DFT results

formula & symmetry & system & method & shortest C-Mo distance [Å] \\
\hline
molybdenum & Im-3m & pair of substitutional tungsten (replacing molybdenum) and interstitial carbon atoms, 108-site cell, d$_{pair}$ = 2.18 Å, 4 host neighbors in common, CN(C–Mo) = 5 & r²SCAN & 1.95 \\